DFT results

[ωB97M-V//r2SCAN+rVV10] otherwise H-passivated GaN(0001) slab with the 2×2 N-adatom structure, reaction Cl* + H* → HCl(g) (recombinative desorption) at an adatom and the nearest rest atom (N-H and Ga-Cl), 1.05 nm² surface cell (remark: r2SCAN+rVV10 missed its lab check on barriers; no saddle was found): energy barrier = 4.73 eV
[ωB97X-D3(BJ)] TS of the silylation SiHCl3(g) + SiH4(g) → SiH3SiHCl2(g) + HCl(g), singlet PES: distance between the H and Cl atoms of the bond being made = 1.69 Å, Mayer bond index for the forming H-Cl bond = 0.30
[B2GP-PLYP-D3(BJ)//ωB97X-D3(BJ)] the gas-phase ion-pair formation e⁻ + IrCl(PF3) → Ir(PF3)⁺ + Cl⁻ + e⁻ (remark: not checked against measurements): thermodynamic energy threshold E_thr at 0 K = 8.15 eV
[r2SCAN ΔSCF on r2SCAN+rVV10 geometries] hydroxylated α-cristobalite SiO2(101) (single silanols, 4.9 OH/nm²), O atom (in Cl3H2HfO3Ti; bonded to H and Hf; accepting an H bond from O) of the adsorbed product of the step Hf-O-H* + TiCl4 → Hf-O-TiCl3* + HCl (earlier: HfCl4 binds at O-H and loses Cl as HCl, then H2O replaces the grafted group's Cl with OH, releasing HCl (three times)), surface concentration Γ = 0.61 nm⁻² (remark: its lab check passed, but had no case like this; the product may have lower forms): O 1s core ionization energy (relative to the vacuum level of the surface with no adsorbate, calibrated using one experimental peak) = 538.19 eV, O 1s core-level shift with respect to the substrate line = 0.22 eV, initial-state term of ΔE_B(O 1s) relative to the substrate line = 0.30 eV, final-state (screening) contribution to the O 1s binding energy shift from the substrate line = -0.08 eV
[transition-state theory on HSE06-D3(BJ)//r2SCAN+rVV10] 2×1-reconstructed clean Si(001), reaction PH3(g) → PH2* + H* (dissociative adsorption; PH2 goes to the Si atom and H to the P atom) at the two atoms of one dimer (bare Si and bare P), 2.36 nm² surface cell (remark: r2SCAN+rVV10 missed its lab check on barriers; a lower path may exist; its electronic state is in doubt; the adsorbed state is at another site): lg(k/s⁻¹), adsorbed state → TS, at 400 °C = 4.2, lg(k/s⁻¹), adsorbed state → TS, at 600 °C = 6.1, lg(k/s⁻¹), adsorbed state → TS, at 800 °C = 7.4, lg(k/s⁻¹), adsorbed state → TS, at 1000 °C = 8.2
[DD-PBE0] V_O in a-In-Ga-O (In:Ga = 1:5) (remark: a learned potential made the glass; not checked against measurements): inter-site standard deviation of the lowest single-step vacancy migration energy, charge +2 = 0.45 eV
[HSE06] hydrogen interstitial near the interface between orthorhombic Hf0.5Zr0.5O2(100) and amorphous SiO2, distance to interface 2 = 2.8 Å, in a-SiO2, CN(O) = 1 at q = +1, CN(Si) = 1 and CN(Zr) = 1 at q = -1 (remark: one site in one model; shallow levels aren't counted; its depth differs with its charge): stable charge state with the Fermi level at the VBM of orthorhombic Hf0.5Zr0.5O2 = 1 e, favored charge state at E_F = E_C of orthorhombic Hf0.5Zr0.5O2 = -1 e
[optB88-vdW//rev-vdW-DF2] H2* dissociation to 2 H* on Ir(111) pre-covered with 16.5 Si atoms/nm², surface cell area 1.03 nm² (remark: the same calculation in rev-vdW-DF2 missed its lab check on clean surfaces' barriers; the layer has a lower arrangement that the search missed; the layer is metastable; the clean surface's value is doubtful; it binds differently on the clean surface): transition-state destabilization relative to the clean surface, both energies referenced to the gas (positive = less stable) = 0.60 eV